DFT results

transition-state theory on r2SCAN+rVV10 predicts that Co/Ir(111) (single adatom, 1.5% biaxial compression) (remark: not checked against measurements) has a hop frequency per pathway in the easiest direction at 25 °C of 1.6e+09 s⁻¹, a hop frequency per pathway in the easiest direction at 100 °C of 7e+09 s⁻¹, a hop frequency per pathway in the easiest direction at 250 °C of 3.7e+10 s⁻¹ and a hop frequency per pathway in the easiest direction at 400 °C of 9.2e+10 s⁻¹.
transition-state theory on r2SCAN+rVV10 predicts that Ta_1 on W(100) (remark: this method missed its lab check on barriers; the slab's magnetism may be an artefact) has a hop frequency per pathway in the easiest direction at 25 °C of 7.4e-17 s⁻¹, a hop frequency per pathway in the easiest direction at 100 °C of 4.1e-11 s⁻¹, a hop frequency per pathway in the easiest direction at 250 °C of 0.00014 s⁻¹ and a hop frequency per pathway in the easiest direction at 400 °C of 0.62 s⁻¹.
transition-state theory on PBEsol with r2SCAN+rVV10's prefactor predicts that one Ti atom adsorbed on the Ag(111) slab with an applied equibiaxial tensile strain of 3% (remark: not checked against measurements; only a scale, as the barrier is under 3 kT) has a hop frequency per pathway in the easiest direction at 25 °C of 6.6e+11 s⁻¹, a hop frequency per pathway in the easiest direction at 100 °C of 8.2e+11 s⁻¹, a hop frequency per pathway in the easiest direction at 250 °C of 1.1e+12 s⁻¹ and a hop frequency per pathway in the easiest direction at 400 °C of 1.2e+12 s⁻¹.
transition-state theory on r2SCAN+rVV10 predicts that a single W adatom on the Cu(111) surface whose outermost layer is one-quarter Pd (remark: not checked against measurements; the added element's arrangement is assumed) has a hop frequency per pathway in the easiest direction at 25 °C of 4.7e+09 s⁻¹, a hop frequency per pathway in the easiest direction at 100 °C of 1.4e+10 s⁻¹ and a hop frequency per pathway in the easiest direction at 250 °C of 5.1e+10 s⁻¹.
transition-state theory on PBEsol with r2SCAN+rVV10's prefactor predicts that one titanium atom adsorbed on a 1T-phase ZrS₂ monolayer (remark: the same calculation in r2SCAN+rVV10 missed its lab check on barriers; assumes that the spin changes freely along the path) has a hop frequency per pathway in the easiest direction at 25 °C of 2e-08 s⁻¹, a hop frequency per pathway in the easiest direction at 100 °C of 0.00027 s⁻¹, a hop frequency per pathway in the easiest direction at 250 °C of 14 s⁻¹ and a hop frequency per pathway in the easiest direction at 400 °C of 5600 s⁻¹.
transition-state theory on RPBE with r2SCAN+rVV10's prefactor predicts that Ni/Ta(110) (single adatom, 3% biaxial compression) (remark: not checked against measurements) has a hop frequency per pathway in the easiest direction at 25 °C of 61000 s⁻¹, a hop frequency per pathway in the easiest direction at 100 °C of 1.9e+06 s⁻¹, a hop frequency per pathway in the easiest direction at 250 °C of 1e+08 s⁻¹ and a hop frequency per pathway in the easiest direction at 400 °C of 9e+08 s⁻¹.
transition-state theory on rev-vdW-DF2 predicts that a single W adatom on monolayer h-BN under 3% of biaxial tension (remark: the same calculation in r2SCAN+rVV10 missed its lab check on barriers; the saddle is unconfirmed; assumes that the spin changes freely along the path; functionals disagree on its spin; the prefactor is assumed, and may be tenfold off; only a scale, as the barrier is under 3 kT) has a hop frequency per pathway in the easiest direction at 250 °C of 9.9e+11 s⁻¹ and a hop frequency per pathway in the easiest direction at 400 °C of 2.2e+12 s⁻¹.
transition-state theory on rev-vdW-DF2 with r2SCAN+rVV10's prefactor gives a single Mn adatom on bare TiC(100) (remark: the same calculation in r2SCAN+rVV10 missed its lab check on barriers; functionals disagree on its spin) a hop frequency per pathway in the easiest direction at 25 °C of 5.8e+08 s⁻¹, a hop frequency per pathway in the easiest direction at 100 °C of 2.6e+09 s⁻¹, a hop frequency per pathway in the easiest direction at 250 °C of 1.5e+10 s⁻¹ and a hop frequency per pathway in the easiest direction at 400 °C of 3.8e+10 s⁻¹.
transition-state theory on RPBE with PBEsol's prefactor predicts that a single Hf adatom on Pd(111) (remark: the same calculation in r2SCAN+rVV10 missed its lab check on barriers; the slab's magnetism may be an artefact; only a scale, as the barrier is under 3 kT) has a hop frequency per pathway in the easiest direction at 100 °C of 1.6e+11 s⁻¹, a hop frequency per pathway in the easiest direction at 250 °C of 3.3e+11 s⁻¹ and a hop frequency per pathway in the easiest direction at 400 °C of 5e+11 s⁻¹.
transition-state theory on HSE06//r2SCAN+rVV10 with r2SCAN+rVV10's prefactor gives a single Rh adatom on monolayer 1T-SnS2 (remark: the same calculation in r2SCAN+rVV10 missed its lab check on barriers) a hop frequency per pathway in the easiest direction at 25 °C of 1e-15 s⁻¹, a hop frequency per pathway in the easiest direction at 100 °C of 4.1e-10 s⁻¹, a hop frequency per pathway in the easiest direction at 250 °C of 0.0010 s⁻¹ and a hop frequency per pathway in the easiest direction at 400 °C of 3.5 s⁻¹.
transition-state theory on PBEsol predicts that Ta_1 on Ru(101̄0) (remark: the same calculation in r2SCAN+rVV10 missed its lab check on barriers) has a hop frequency per pathway in the easiest direction at 25 °C of 6.4e+07 s⁻¹, a hop frequency per pathway in the easiest direction at 100 °C of 5.9e+08 s⁻¹, a hop frequency per pathway in the easiest direction at 250 °C of 7.4e+09 s⁻¹ and a hop frequency per pathway in the easiest direction at 400 °C of 3e+10 s⁻¹.
transition-state theory on RPBE gives a single W adatom on N-covered Rh(111) (θ_N = 0.25 ML) (remark: not checked against measurements; the added element's arrangement is assumed; the prefactor is assumed, and may be tenfold off) a hop frequency per pathway in the easiest direction at 25 °C of 9.2e-08 s⁻¹, a hop frequency per pathway in the easiest direction at 100 °C of 0.0011 s⁻¹, a hop frequency per pathway in the easiest direction at 250 °C of 55 s⁻¹ and a hop frequency per pathway in the easiest direction at 400 °C of 23000 s⁻¹.
transition-state theory on r2SCAN+rVV10 gives a F adatom on bare InP(110) (remark: this method missed its lab check on barriers; the search for paths was incomplete; a saddle lies slightly off the traced path; a lower route may have been missed; the prefactor is assumed, and may be tenfold off) a hop frequency per pathway in the easiest direction at 25 °C of 1.1e+07 s⁻¹, a hop frequency per pathway in the easiest direction at 100 °C of 1.4e+08 s⁻¹, a hop frequency per pathway in the easiest direction at 250 °C of 2.4e+09 s⁻¹ and a hop frequency per pathway in the easiest direction at 400 °C of 1.2e+10 s⁻¹.
transition-state theory on rev-vdW-DF2 with r2SCAN+rVV10's prefactor predicts that Nb/Si(100)-p(2×2) (single adatom, clean surface with buckled dimers) (remark: the same calculation in r2SCAN+rVV10 missed its lab check on barriers; assumes that the spin changes freely along the path) has a hop frequency per pathway in the easiest direction at 25 °C of 5e-20 s⁻¹, a hop frequency per pathway in the easiest direction at 100 °C of 1.5e-13 s⁻¹, a hop frequency per pathway in the easiest direction at 250 °C of 3.6e-06 s⁻¹ and a hop frequency per pathway in the easiest direction at 400 °C of 0.044 s⁻¹.
transition-state theory on PBEsol with r2SCAN+rVV10's prefactor gives Ag/Au(111) (single adatom, 3% biaxial compression) (remark: not checked against measurements; only a scale, as the barrier is under 3 kT) a hop frequency per pathway in the easiest direction at 25 °C of 1.3e+11 s⁻¹, a hop frequency per pathway in the easiest direction at 100 °C of 2.1e+11 s⁻¹, a hop frequency per pathway in the easiest direction at 250 °C of 3.6e+11 s⁻¹ and a hop frequency per pathway in the easiest direction at 400 °C of 4.9e+11 s⁻¹.
transition-state theory on PBEsol gives a V monomer on Mo(100) (remark: the same calculation in r2SCAN+rVV10 missed its lab check on barriers) a hop frequency per pathway in the easiest direction at 25 °C of 0.0032 s⁻¹, a hop frequency per pathway in the easiest direction at 100 °C of 3.5 s⁻¹, a hop frequency per pathway in the easiest direction at 250 °C of 11000 s⁻¹ and a hop frequency per pathway in the easiest direction at 400 °C of 900000 s⁻¹.
transition-state theory on RPBE with r2SCAN+rVV10's prefactor predicts that a single Mn adatom on Pt(111) under 1.5% of biaxial compression (remark: not checked against measurements; only a scale, as the barrier is under 3 kT) has a hop frequency per pathway in the easiest direction at 400 °C of 2.4e+11 s⁻¹.
transition-state theory on HSE06//r2SCAN+rVV10 with r2SCAN+rVV10's prefactor gives a single Co adatom on monolayer WSe2 under 3% of biaxial tension (remark: the same calculation in r2SCAN+rVV10 missed its lab check on barriers; the adatom is metastable, as it's lower once it enters or rearranges the surface; assumes that the spin changes freely along the path) a hop frequency per pathway in the easiest direction at 25 °C of 4.8e+09 s⁻¹, a hop frequency per pathway in the easiest direction at 100 °C of 2.5e+10 s⁻¹, a hop frequency per pathway in the easiest direction at 250 °C of 1.7e+11 s⁻¹ and a hop frequency per pathway in the easiest direction at 400 °C of 4.8e+11 s⁻¹.
transition-state theory on r2SCAN+rVV10 gives Cl_1 on Al(110) (remark: this method missed its lab check on barriers; only a scale, as the barrier is under 3 kT) a hop frequency per pathway in the easiest direction at 400 °C of 1.4e+11 s⁻¹.
transition-state theory on HSE06//r2SCAN+rVV10 with r2SCAN+rVV10's prefactor gives an Al adatom on bare InAs(110) (remark: the same calculation in r2SCAN+rVV10 missed its lab check on barriers; the adatom is metastable, as it's lower once it enters or rearranges the surface; the program warned about an electronic state) a hop frequency per pathway in the easiest direction at 25 °C of 9.2e+06 s⁻¹, a hop frequency per pathway in the easiest direction at 100 °C of 1.3e+08 s⁻¹, a hop frequency per pathway in the easiest direction at 250 °C of 2.7e+09 s⁻¹ and a hop frequency per pathway in the easiest direction at 400 °C of 1.5e+10 s⁻¹.
transition-state theory on rev-vdW-DF2 with r2SCAN+rVV10's prefactor predicts that one rhodium atom adsorbed on a 1T-phase PtSe₂ monolayer (remark: the same calculation in r2SCAN+rVV10 missed its lab check on barriers) has a hop frequency per pathway in the easiest direction at 25 °C of 320 s⁻¹, a hop frequency per pathway in the easiest direction at 100 °C of 35000 s⁻¹, a hop frequency per pathway in the easiest direction at 250 °C of 7.4e+06 s⁻¹ and a hop frequency per pathway in the easiest direction at 400 °C of 1.4e+08 s⁻¹.
transition-state theory on RPBE with rev-vdW-DF2's prefactor gives a single adsorbed yttrium atom on bare (0001)-oriented theta-TaN terminated by its tantalum plane (remark: the same calculation in r2SCAN+rVV10 missed its lab check on barriers) a hop frequency per pathway in the easiest direction at 25 °C of 2.8e+10 s⁻¹ and a hop frequency per pathway in the easiest direction at 100 °C of 6.4e+10 s⁻¹.
transition-state theory on PBEsol predicts that Sn_1 on Ti(0001) (remark: the same calculation in r2SCAN+rVV10 missed its lab check on barriers; the program warned about an electronic state; only a scale, as the barrier is under 3 kT) has a hop frequency per pathway in the easiest direction at 25 °C of 9e+11 s⁻¹, a hop frequency per pathway in the easiest direction at 100 °C of 1e+12 s⁻¹, a hop frequency per pathway in the easiest direction at 250 °C of 1.2e+12 s⁻¹ and a hop frequency per pathway in the easiest direction at 400 °C of 1.3e+12 s⁻¹.
transition-state theory on RPBE with PBEsol's prefactor gives Al_1 on Zr(0001) (remark: the same calculation in r2SCAN+rVV10 missed its lab check on barriers; the program warned about an electronic state; the slab's magnetism may be an artefact; only a scale, as the barrier is under 3 kT) a hop frequency per pathway in the easiest direction at 250 °C of 2e+11 s⁻¹ and a hop frequency per pathway in the easiest direction at 400 °C of 3.9e+11 s⁻¹.